Simulation summary

With r2SCAN+U, we obtain for LiNiTe2O8 [P-1, #2] a formation energy of -1.26 eV/atom.
Calculations on Rb3KCdCl6 [R-3c] with r2SCAN+rVV10 yield a bulk modulus of 20 GPa.